{"formula": "the reaction cyclo[C(C(CH)(CH3))CHCHC(CH3)(O)CHCH]* → cyclo[C(C(CH)(CH3))CCHC(CH3)(O)CHCH]* + H* on Ru(10-11)", "xc": "optB88-vdW//rev-vdW-DF2", "remark": "the same calculation in rev-vdW-DF2 missed its lab check", "activation barrier from the adsorbed reactant [eV]": 0.42}
{"formula": "reaction Ru(C6H6)(chd)* → Ru(cyclo[CH2CHCHCHCHCH])(C6H6)* + H* on Al/Ru-terminated RuAl(110)", "case": "chd: 1,3-cyclohexadiene", "xc": "rev-vdW-DF2", "remark": "this method missed its lab check; the barrier may be too low, as DFT didn't follow the whole path", "activation barrier from the adsorbed reactant [eV]": 0.62, "energy of the transition state relative to the gas-phase reactant [eV]": -0.50}
{"formula": "the reaction MoO2(acac)2* → MoO2(CH3C(O)CC(CH3)O)(acac)* + H* on Mo(110) precovered with 1.7 acac per nm²", "case": "1.75 nm² cell, acac: acetylacetonate", "xc": "optB88-vdW//rev-vdW-DF2", "remark": "the same calculation in rev-vdW-DF2 missed its lab check on clean surfaces' barriers; the barrier may be too high, as the path starts above the reactants' lowest state; the layer rearranges into a higher form than its reference, and a lower one may exist; the search may have missed a lower arrangement of the layer", "activation barrier from the adsorbed reactant [eV]": 1.13, "energy of the transition state relative to the gas-phase reactant [eV]": -4.43, "energy of the transition state less that on the clean surface, both relative to the gas [eV]": 0.84}
{"formula": "*CCH2CHCCCHCHC → *CCHCHCCCHCHC + *H over Ir(100)", "xc": "RPBE//rev-vdW-DF2", "activation barrier from the adsorbed reactant [eV]": 0.89}
{"formula": "*CH3C(O)CHC(CH2)O → *CH2C(O)CHC(CH2)O + *H over Rh(100)", "xc": "RPBE//rev-vdW-DF2", "activation barrier from the adsorbed reactant [eV]": 0.38}
{"formula": "the reaction SiH3Cl* → SiH3* + Cl* on Ni/Si-terminated NiSi(111) precovered with 1.9 Me-amd per nm²", "case": "1.54 nm² cell, Me-amd: N,N'-dimethylacetamidinate", "xc": "optB88-vdW//rev-vdW-DF2", "remark": "the same calculation in rev-vdW-DF2 missed its lab check on clean surfaces' barriers; an adsorbed state may be short-lived; the saddle has no imaginary mode on a rigid slab; the layer rearranges into a higher form than its reference, and a lower one may exist; the search may have missed a lower arrangement of the layer; a lower path, on which other bonds change too, may exist; the barrier may be too low, as DFT didn't follow the whole path; getting through the layer probably has a higher barrier", "activation barrier from the adsorbed reactant [eV]": 0.56}
{"formula": "reaction MoH2Cp2* → MoH2(cyclo[CCHCHCHCH])(Cp)* + H* on Si-terminated tetragonal MoSi2(112) precovered with 3.0 (Cp) per nm²", "case": "slab area 1.65 × 10⁻¹⁴ cm² per cell", "xc": "r2SCAN+rVV10//rev-vdW-DF2", "remark": "the same calculation in rev-vdW-DF2 missed its lab check on clean surfaces' barriers; the search may have missed a lower arrangement of the layer", "activation barrier from the adsorbed reactant [eV]": 1.24, "energy of the transition state relative to the gas-phase reactant [eV]": 0.16}
{"formula": "reaction NiCp(NO)* → Ni(Cp)* + NO* on Al/Ni-terminated NiAl(110) precovered with 12.8 Al per nm²", "case": "slab area 0.94 × 10⁻¹⁴ cm² per cell", "xc": "RPBE//rev-vdW-DF2", "remark": "the surface itself rearranges", "activation barrier from the adsorbed reactant [eV]": 0.76, "energy of the transition state relative to the gas-phase reactant [eV]": -1.01}